DFT-PBE predicts that L10 GaMn (space group P4/mmm, tetragonal) has a formation energy of -0.14 eV/atom.
r²SCAN+D3(BJ) predicts that As2Ga3P (space group P3m1, trigonal) (P3m1 chemical order, 33% hetero-pairs) (remark: doubtful: it includes the strain energy of another functional's geometry) has a formation energy of -0.45 eV/atom.
DFT-r2SCAN predicts that bismuth yttrium scandium oxide (Bi2YScO6) (space group P3m1, trigonal) has a formation energy of -2.47 eV/atom.
PET-OMat-S (machine-learned potential) predicts that ordered NiSe0.5S0.5 (space group P-6m2, hexagonal) has a formation energy of -0.24 eV/atom.